{"compound": "bare Nb(110)", "system": "ordered monolayer of the carboxylic acid C5H10O2 (R-COOH → RCOO* + ½ H2, R = butyl), 5.21 molecules per nm², 2 per cell", "method": "r2SCAN+rVV10 on rev-vdW-DF2 geometries", "remark": "this kind of calculation missed its lab check; such changes were mostly too negative; a carboxylate has bent over, and binds through its carbon too", "change in work function on coating [eV]": -1.28}